Calculated properties

At the DFT (PBEsol) level, the Ti–vacancy pair moving on the Ag sublattice in fcc Ag (path: the lowest for long-range travel) (remark: a rival form or path lies close; this method missed its lab check) shows a lowest principal component of the activation elastic dipole tensor, transition state minus the orientation average of the ground state (positive if the crystal expands) of -1.3 eV, a middle eigenvalue of ΔP = P_saddle − ⟨P_ground state⟩, with ⟨ ⟩ the average over orientations (positive for lattice expansion) of 0.1 eV and a largest principal value of the saddle-point elastic dipole tensor relative to the orientationally averaged ground-state dipole tensor (positive for lattice expansion) of 6.0 eV.
At the DFT (r2SCAN) level, the C–vacancy pair moving on the O sublattice in bixbyite Y₂O₃ (path: the lowest for long-range travel, charge 0) (remark: a rival form or path lies close; not checked against measurements) shows a lowest principal component of the activation elastic dipole tensor, transition state minus the orientation average of the ground state (positive if the crystal expands) of 2.2 eV, a middle eigenvalue of ΔP = P_saddle − ⟨P_ground state⟩, with ⟨ ⟩ the average over orientations (positive for lattice expansion) of 9.3 eV and a largest principal value of the saddle-point elastic dipole tensor relative to the orientationally averaged ground-state dipole tensor (positive for lattice expansion) of 14.7 eV.
At the hybrid DFT (HSE06) level, O migration by the interstitial mechanism in cubic BAs in F-43m (path: the lowest for long-range travel, charge 0) (remark: not checked against measurements) shows a lowest principal component of the activation elastic dipole tensor, transition state minus the orientation average of the ground state (positive if the crystal expands) of -18.3 eV, a middle eigenvalue of ΔP = P_saddle − ⟨P_ground state⟩, with ⟨ ⟩ the average over orientations (positive for lattice expansion) of -0.9 eV and a largest principal value of the saddle-point elastic dipole tensor relative to the orientationally averaged ground-state dipole tensor (positive for lattice expansion) of 13.3 eV.
According to DFT (PBEsol), the Ni–vacancy pair moving on the Zn sublattice in wurtzite ZnO in No. 186 (path: the lowest for long-range travel within one plane, charge -2) (remark: a rival form or path lies close; the supercell may bias an open shell's anisotropy; not checked against measurements) has a lowest principal component of the activation elastic dipole tensor, transition state minus the orientation average of the ground state (positive if the crystal expands) of -9.4 eV, a middle eigenvalue of ΔP = P_saddle − ⟨P_ground state⟩, with ⟨ ⟩ the average over orientations (positive for lattice expansion) of -4.0 eV and a largest principal value of the saddle-point elastic dipole tensor relative to the orientationally averaged ground-state dipole tensor (positive for lattice expansion) of -2.3 eV.
According to DFT (r2SCAN), La diffusing interstitially in cubic In₂O₃ (path: the lowest for long-range travel, charge +3) (remark: not checked against measurements) has a lowest principal component of the activation elastic dipole tensor, transition state minus the orientation average of the ground state (positive if the crystal expands) of 0.4 eV, a middle eigenvalue of ΔP = P_saddle − ⟨P_ground state⟩, with ⟨ ⟩ the average over orientations (positive for lattice expansion) of 13.5 eV and a largest principal value of the saddle-point elastic dipole tensor relative to the orientationally averaged ground-state dipole tensor (positive for lattice expansion) of 18.2 eV.
According to DFT (r2SCAN), P diffusing interstitially in CuAu-type InGaAs₂ (an ordered alloy, path: the lowest for long-range travel within one plane, charge +1) (remark: a rival form or path lies close; not checked against measurements) has a lowest principal component of the activation elastic dipole tensor, transition state minus the orientation average of the ground state (positive if the crystal expands) of -5.3 eV, a middle eigenvalue of ΔP = P_saddle − ⟨P_ground state⟩, with ⟨ ⟩ the average over orientations (positive for lattice expansion) of -2.0 eV and a largest principal value of the saddle-point elastic dipole tensor relative to the orientationally averaged ground-state dipole tensor (positive for lattice expansion) of 2.9 eV.
According to DFT (PBEsol), the Cr–vacancy pair moving on the Ru sublattice in hexagonal close-packed Ru (path: the lowest for long-range travel) (remark: a rival form or path lies close; this method missed its lab check) has a lowest principal component of the activation elastic dipole tensor, transition state minus the orientation average of the ground state (positive if the crystal expands) of 0.5 eV, a middle eigenvalue of ΔP = P_saddle − ⟨P_ground state⟩, with ⟨ ⟩ the average over orientations (positive for lattice expansion) of 1.3 eV and a largest principal value of the saddle-point elastic dipole tensor relative to the orientationally averaged ground-state dipole tensor (positive for lattice expansion) of 11.5 eV.
According to DFT (r2SCAN), Au diffusing interstitially in wurtzite AlN in No. 186 (path: the lowest for long-range travel within one plane, charge -1) (remark: a rival form or path lies close; not checked against measurements) has a lowest principal component of the activation elastic dipole tensor, transition state minus the orientation average of the ground state (positive if the crystal expands) of -0.3 eV, a middle eigenvalue of ΔP = P_saddle − ⟨P_ground state⟩, with ⟨ ⟩ the average over orientations (positive for lattice expansion) of 4.1 eV and a largest principal value of the saddle-point elastic dipole tensor relative to the orientationally averaged ground-state dipole tensor (positive for lattice expansion) of 6.8 eV.